Simulation summary

formula	space group	system	functional	remark	result
(-111)-oriented monoclinic HfO2 after surface hydroxylation (2.3 × 10¹⁴ terminal and 2.3 × 10¹⁴ bridging OH groups/cm²)	-	F atom (bonded to C; one of 3 alike) of intact adsorbed CF4, coverage 0.76 per nm²	PBEsol ΔSCF on r²SCAN+rVV10 geometries	its lab check passed, but had no case like this	F 1s binding energy (referenced to the vacuum level of the adsorbate-free surface, calibrated to one measured line) 694.52 eV
amorphous Ga-Zn oxide (Ga:Zn = 5:1)	-	Ga atom (bonded to 5 O; 2.80 Å from the defect) at interstitial H (charge -1; as a hydroxyl; nearest metals Ga at 2.4 Å, Ga at 2.6 Å, Ga at 2.6 Å, Ga at 2.8 Å and Zn at 2.8 Å)	r2SCAN	such values missed their lab check; a learned potential made the glass; it may ionize in a larger cell; metals trap two of the electrons, and in HSE06 such forms are almost never as stable as charge +1; includes a lasting rearrangement of the glass	quadrupole interaction constant C_Q of the ⁷¹Ga nucleus -21.5 MHz; quadrupolar asymmetry parameter ηQ 0.20
clean Ru(0001) surface	-	Cl atom (bonded to 3 Ru of the surface; one of 3 alike) of reacted MoOCl4 (split into ClMoO (on Ru) and 3 × Cl (on Ru)), coverage 0.99 per nm²	r²SCAN ΔSCF on r²SCAN+rVV10 geometries	not checked against measurements; other products may be lower	Cl 2p3/2 binding energy plus the adsorbate-free surface's work function minus the 2p3/2 binding energy of Cl bonded to Mo in gaseous MoOCl4 -1.91 eV; initial-state Cl 2p3/2 chemical shift referenced to Mo-bonded Cl in the free MoOCl4 molecule, after adding the surface's pre-adsorption work function 0.59 eV; core-hole screening part of the Cl 2p3/2 CLS relative to Cl bonded to Mo in an isolated MoOCl4 molecule, with the pre-adsorption surface work function added to the binding energy -2.50 eV
metallic silver (Ag)	Fm-3m	Ag-site Be at the (111) ISF	r²SCAN (VASP)	this method missed its lab check; no larger than its uncertainty	Δγ per 1% of sites (dilute random solution estimate) -0.2 mJ/m²
low-density amorphous InGaZnO4 (5.53 g/cm³)	-	O atom (bonded to 2 Ga and 1 Zn; 3.40 Å from the defect) at interstitial H (charge -1; as a hydroxyl; nearest metals In at 2.5 Å, In at 2.7 Å, Ga at 2.9 Å, In at 3.0 Å and Ga at 3.0 Å)	r2SCAN	not checked against measurements; a learned potential made the glass; it may ionize in a larger cell; metals trap two of the electrons, and in HSE06 such forms are almost never as stable as charge +1; without the cell's charged background, about 0.2 eV higher per unit of positive charge; with the core hole its sign may differ	initial-state ΔBE(O 1s) vs. the O mean in the defect-free film -0.16 eV; defect-induced initial-state shift in the O 1s binding energy of the same atom 0.44 eV
a shorted capacitor of tetragonal (P4mm) PbZr0.5Ti0.5O3 (001) between Al(001) electrodes	-	17 cation planes thick, ending in PbO, ordered alloy, fcc Al strained to fit the film, abrupt single-domain model, planes counted from the interface that the polarization points away from	r²SCAN+rVV10	not checked against measurements; an electrode reconstructed	Bader charge averaged over the cations in cation plane 13 1.40 e; Bader charge averaged over the cations in cation plane 14 2.46 e; Bader charge averaged over the cations in cation plane 15 1.40 e; Bader charge averaged over the cations in cation plane 16 2.46 e; Bader charge averaged over the cations in cation plane 17 0.59 e
interstitial O in amorphous In-Zn oxide (In:Zn = 1:2)	-	at a site where it rests at charge 0 as a peroxide ion, with O bonded to Zn at 2.00 Å, Zn at 2.07 Å, In at 2.24 Å, and O bonded to In at 2.19 Å, In at 2.51 Å	DD-PBE0	a learned potential made the glass; not checked against measurements, and a related check on crystals missed; one site in one model	transition level (0/−2) below Ec 1.05 eV; transition level (0/−2) above Ev 1.77 eV
monoclinic ZrO2	No. 14	Pt_{Zr} defect, in its lowest form at each charge	HSE06	not checked against measurements	lowest principal value of the force dipole tensor at defect charge q = 0 (positive when it dilates the crystal) -10.5 eV; middle principal value of the elastic dipole tensor Pij at q = 0 (positive = expands the crystal) -1.1 eV; largest principal value of the elastic dipole tensor in charge state 0 (positive for lattice expansion) 4.6 eV
oxygen vacancy (V_O) close to the interface between amorphous SiO2 and amorphous InGaZnO4 (model 2)	-	1.7 Å into the amorphous SiO2 from interface 1, at a site bonded to 2 Si	TASK	one site in one model; shallow levels aren't counted; includes a wider rearrangement of the stack	energetically favored charge state with the Fermi level at the top of the valence band of amorphous InGaZnO4 2 e; stable charge state at the CBM of amorphous InGaZnO4 0.00 e
diamond-cubic Ge	No. 227	Co_{Ge} defect	HSE06	-	nearest-neighbour Co–Ge distance, charge state 0 2.39 Å; displacement of Co from the lattice site in charge state 0 0.05 Å; nearest-neighbour Co–Ge distance, charge state -1 2.36 Å; displacement of Co from the lattice site in charge state -1 0.06 Å; nearest-neighbour Co–Ge distance, charge state -2 2.33 Å; displacement of Co from the lattice site in charge state -2 0.07 Å
t-KNbO3(001) (space group P4mm) between TiC(001) electrodes in short circuit	-	17 cation planes thick, ending in KO, rock-salt TiC strained to fit the film, abrupt single-domain model	PBEsol with a finer k-mesh on r²SCAN+rVV10 geometries	the same calculation in r2SCAN+rVV10 missed its lab check; the electrode is strained by up to 8.1%; sensitive to the k-mesh; carriers spilled into the film in r2SCAN+rVV10, so barriers and fields reflect a pinned band edge, not the interface; includes any change in the interface's bonding	ferroelectric modulation of the electron barrier height (polarisation away from minus towards the electrode) 0.52 eV
fragmentation of cyclo[CH(SiH)CHCHCHCH] into cyclopentadienyl and SiH (all species adsorbed) on the Si-terminated (10-11) plane of MoSi2 in its hexagonal phase	-	-	RPBE//rev-vdW-DF2	-	forward barrier Ea,fwd, referenced to the adsorbed reactant 0.81 eV
Zr2Si	No. 140	-	r²SCAN+SOC + Boltzmann transport	the same calculation in r2SCAN missed its lab check	a-axis phonon-limited resistivity at 295 K 30.9 μΩ·cm; electrical resistivity due to phonon scattering at 295 K, current along c 12.0 μΩ·cm; ρph,avg at 295 K (average over directions) 20.2 μΩ·cm
reaction Mo(N(CH3)2)4* + H* → Mo(N(CH3)2)3* + HN(CH3)2* on Si-terminated Mo3Si(110)	-	-	RPBE//rev-vdW-DF2	this method puts whole depositions too far uphill; an adsorbed state has a lower form, perhaps behind a barrier	reaction energy E_rxn, non-interacting separate adsorbates -1.97 eV
Zr in place of one Al atom 4.4 Å below the Al/Ir-terminated IrAl(110) surface	-	-	rev-vdW-DF2	this method missed its lab check on pure metals	substitution energy of Zr for Al relative to bulk Zr and bulk Al 0.63 eV
2×1-reconstructed Si(001), otherwise Cl-terminated	-	reaction SbCl3(g) → SbCl2* + Cl* (dissociative adsorption) at the two atoms of one dimer (bare Si and bare Si), 2.36 nm² cell	rev-vdW-DF2//r²SCAN+rVV10	not checked against measurements	adsorption energy before reaction, E(adsorbed) − E(separated) -0.40 eV; reaction energy ΔE, separated reactants → product -2.36 eV
wurtzite-structure GaN with 33.3% of its cation sites occupied by Lu	-	(0001) film at 0% biaxial strain, one quasi-random Ga32Lu16N48 cell, single domain	PBEsol	not checked against measurements	piezoelectric tensor element e33 1.71 C m⁻²; piezoelectric tensor element e31 -0.55 C m⁻²; piezoelectric tensor element e15 -0.28 C m⁻²; e31,eff of a substrate-clamped thin film -1.49 C m⁻²
tetragonal (P42/nmc) HfO2:Al,F with Al at a cation-site fraction of 12.5% and F at an anion-site fraction of 6.25%	-	stress-free, one quasi-random Hf28Al4O60F4 cell	HSE06	not checked against measurements; the tetragonal cell is distorted, and is tetragonal only on average	shortest cell edge in the pseudocubic setting 5.018 Å; intermediate pseudocubic lattice constant 5.055 Å; maximum pseudocubic lattice parameter 5.217 Å
an isolated pair of neutral Na and Mn atoms	-	lowest electronic state found, relative to the separate atoms	scalar-relativistic PBE0	not checked against measurements	interaction energy at a separation of 1.6 Å 5.723 eV; interaction energy at a separation of 1.8 Å 3.173 eV; interaction energy at a separation of 2 Å 1.836 eV; interaction energy at a separation of 2.2 Å 1.093 eV; interaction energy at a separation of 2.4 Å 0.533 eV; interaction energy at a separation of 2.6 Å 0.116 eV
hydroxylated α-cristobalite SiO2(101) with 4.9 single silanols per nm²	-	reaction O-Hf(OMe)3* + H2O + H2O → O-Hf(OH)(OMe)2* + MeOH + H2O (co-reactant's ligand exchange; following O-H* + Hf(OMe)4 → O-Hf(OMe)3* + MeOH; the grafted Hf is bonded to one O and one OH of the surface), 1.63 nm² cell	r²SCAN+rVV10	not checked against measurements	co-adsorption energy of both molecules before reaction, negative if bound -1.91 eV; reaction energy from separated reactants to separated products 0.03 eV; E(adsorbed products) − E(separated reactants), before desorption -1.54 eV; E_des (both gaseous products together) 1.57 eV
surface decomposition of SiFCH3* to SiCH3* + F* on the Si termination of NiSi2(111)	-	-	harmonic transition-state theory on RPBE//rev-vdW-DF2	-	200 °C forward rate constant, log10(k/s⁻¹) 6.5; 300 °C forward rate constant, log10(k/s⁻¹) 7.5; 400 °C forward rate constant, log10(k/s⁻¹) 8.2; log10 of the backward rate constant in site⁻¹ s⁻¹ at 300 °C and unit coverages 4.6
clean W(110) surface	-	reaction butanal → C4H7O* + H* (by C-H scission), 1.13 nm² cell, gas at 10 Pa	transition-state theory on rev-vdW-DF2//r²SCAN+rVV10	this method missed its lab check on sticking probabilities	Arrhenius activation energy at 250 °C, relative to the adsorbed state 0.24 eV; log10 of the rate constant from the adsorbed state in s⁻¹ at 250 °C 10.9; log10 of the reverse rate constant in s⁻¹ at 250 °C 6.9; decadic logarithm of the reaction probability per incident molecule at 250 °C 0.0
shorted metal-ferroelectric-metal structure of Pca2_1 ZrO2(001) with W-terminated WN(0001) as top and bottom electrodes	-	8 cation planes thick, NiAs-type WN strained to fit the film, abrupt single-domain model, polarization counted from cubic fluorite	LDA on r²SCAN+rVV10 geometries	the same calculation in HSE06 missed its lab check; the electrode is strained by up to 6.8%	n-type SBH (polarization away from the interface) 1.65 eV; n-type SBH (polarization into the interface) 1.62 eV; EF − EV at the interface that the polarisation points away from 2.18 eV; p-type SBH (polarization into the interface) 2.21 eV
acid dissociation [BF(OH)2(H2O)] ⇌ [BF(OH)3]⁻ + H⁺ in water	-	-	r²SCAN-D4/SMD//B3LYP-D4 with 12 explicit outer waters	the same calculation in ωB97M-V/SMD missed its lab check; the method's mean absolute error on like measurements is 2.6 log units	pK_a at 25 °C 2.4
monoclinic HfO2, space group P21/c, doped with calcium (3.12% of cation sites) and containing 1.56% compensating oxygen vacancies	-	clamped to the polar phase's (001) plane at 0% biaxial strain, in its own lowest orientation, one quasi-random Hf31CaO63 cell	PBEsol	not checked against measurements	tr(ε^S)/3 (static, relative) 18.0; static permittivity normal to the film at fixed strain, with its long axis along the film's normal and its twofold axis in the film's plane 15.3; direction-averaged optical permittivity 4.91; lowest principal low-frequency permittivity at constant strain, electronic plus ionic 14.9; intermediate principal low-frequency dielectric constant at constant strain, ionic plus electronic 19.4; highest principal static relative permittivity at constant strain 19.8
NH3-assisted SiF3-N(SiH3)2 + H2O reaction (aqueous Si–N cleavage, silicon nitride cluster model)	-	3 further explicit waters, etchant at 1 mol/L, associative path	PBE0-D3(BJ)/SMD//B3LYP-D4	this method missed its lab check; no saddle was found, so a constrained structure stands in for it	free energy of the Si–O bond-forming transition state TS1 relative to the isolated reactants at 25 °C 36.9 kJ mol⁻¹
gas-phase reaction AlH2I → AlI + H2	-	-	r²SCAN+rVV10//PBE0-D3(BJ)	the same calculation in ωB97M-V missed its lab check on main-group barriers	activation enthalpy of an individual reaction step at 298 K 275.8 kJ mol⁻¹
W on Hf's site near the interface of amorphous HfO2 on amorphous InGa3Zn2O8	-	0.6 Å into the amorphous HfO2 from interface 2, at a site bonded to 6 O	HSE06	one site in one model; one charge is only metastable; this method missed its lab check	charge transition level above the a-InGa3Zn2O8 VBM for 0 → +1, at the fixed geometry of the initial charge state 2.42 eV; E_rel (q: 0 → +1, after the vertical transition) 1.08 eV; offset ΔQ of the potential energy minima in the configuration coordinate diagram, +1/0 3.1 amu^½ Å
gaseous GaF3(C2H4)	-	name: (ethylene)trifluorogallium	binary-encounter-Bethe (BEB) theory on Hartree-Fock orbitals with an ωB97M-V threshold	not checked against measurements	total EI cross section (200 eV) 8.61 Å²; total EI cross section (500 eV) 5.70 Å²; total EI cross section (1000 eV) 3.67 Å²
Mo2N	No. 141	free-standing (101) slab, 0.75 nm thick,, 12 atomic layers, both faces Mo-terminated and cut 0.94 Å above the next Mo/N layer, 300 K, current along [1-1-1]	RPBE on rescaled r²SCAN geometries	not checked against measurements	ballistic conductance per unit width 5.39 G₀/nm; G_ballistic/A 0.553 ×10¹⁵ S/m²; ballistic conductance per unit area relative to bulk 0.619; fraction of bulk conductivity at the same constant scattering time 0.364
amorphous In-Ga-Zn-O (In:Ga:Zn = 1:3:6)	-	O atom (neighbours Ga at 1.83 Å (which has 3 O), Zn at 2.04 Å (4 O), Zn at 2.12 Å (4 O), Zn at 2.21 Å (3 O); 2.49 Å from the defect) at an O vacancy (charge 0; the missing O was bonded to 1 Ga and 3 Zn; nearest metals Zn at 1.4 Å, Zn at 1.6 Å, Zn at 2.0 Å, Ga at 2.5 Å and Zn at 2.9 Å)	r²SCAN with half a core hole	such values missed their lab check; a learned potential made the glass	change in oxygen K-edge X-ray absorption onset energy from that of the same atom without the defect -0.77 eV; O K-edge absorption centroid shift relative to the same atom without the defect -0.32 eV
Hdmap adsorbed on Ni/Si-terminated NiSi(010) (axes b < a < c)	-	Hdmap: 1-dimethylamino-2-propanol	r²SCAN+rVV10//rev-vdW-DF2	the same calculation in rev-vdW-DF2 missed its lab check	adsorbate binding energy (negative = attractive) -1.66 eV; reaction energy of formation from gaseous CH4, H2O, NH3 and H2 3.42 eV